DFT results

- tetragonal La₂Y₂O₄I₃Br [I4mm, tetragonal], on the lattice of La2Bi2O4I3Br: DSH computed band-gap energy 5.5 eV
- triclinic C₆H₄F₈N₂O₆ [P-1, triclinic], +1.6% biaxial strain in the (100) plane, other dimensions held: HISS computed direct band gap 7.396 eV
- trigonal Rb₂Ge₂PAs [P3m1, trigonal]: PET-MAD-S 1.6 (machine-learned potential) incompressibility 36 GPa
- Hf2ZrTiO8 [C2/m]: GW (G0W0 from HSE06) computed band-gap energy 4.7 eV
- trigonal Ru₂AgCu₅ [P3m1, trigonal], +1.5% uniaxial strain along [0001]: DFT (PBEsol) density of states within about 0.2 eV of the Fermi energy 0.804 states/eV per atom, strain energy 1.974 meV per atom, longitudinal stress in uniaxial tension (+) or compression (−) 3.473 GPa
- chalcopyrite zinc silicon arsenide [I-42d, tetragonal]: GW (G0W0 from HSE06) computed direct band gap 1.881 eV [observed: smallest direct gap 2.12 eV (300 K, reflectance spectra)]
- tetragonal BaFe₂SnO₆ [P4/mmm, tetragonal]: MS-PBEl E_f -1.4 eV/atom
- hexagonal Nb₃Ni₂ [P6₃/mmc, hexagonal], +1.12% shear strain between [11-20] and [0001]: hybrid DFT (HSE06) computed band-gap energy 0.0 eV
- Cd3ZnSeTe3 [P3m1]: MVS electron effective mass m* 0.19 m0
- Sn₂S₃Se, ultrathin sheet: HSEsol electron affinity χ 5.1 eV
- tetragonal Ba₂RuPbS₆ [P4/mmm, tetragonal]: DFT (PBEsol) computed band-gap energy 0.0 eV
- Cr2BiTe6 [P-31m], spins alternating (0001) planes: DFT-LDA (remark: doubtful: it includes the strain energy of another functional's geometry) total energy with respect to the ferromagnetically initialized calculation -41.23 meV per Cr atom
- tetragonal Re₃Pt₁₂Co [P4/mmm, tetragonal]: DFT (r2SCAN) mass per unit volume 20.46 g cm⁻³, average nearest-neighbor distance ⟨dNN⟩ 2.744 Å, lattice constant a 3.933 Å, c 15.52 Å, average distance from the Co site to its 12 nearest neighbors 2.760 Å
- 2H delafossite cuprous chromite, -0.75% biaxial strain in the (0001) plane: PBEsol+DMFT highest long-lived on-site d-electron moment in the paramagnetic (PM) phase 2.904 Bohr magnetons, maximum short-time (τ = 0) d-shell moment 3.050 Bohr magnetons
- rhombohedral In₃Al₂Sb₅ [R3m, rhombohedral]: optB88-vdW computed band-gap energy 0.2 eV
- cubic CaFe₃O₄ [Pm-3m, cubic], spins up-up-down: HSEsol max. atomic spin moment ms 3.519 Bohr magnetons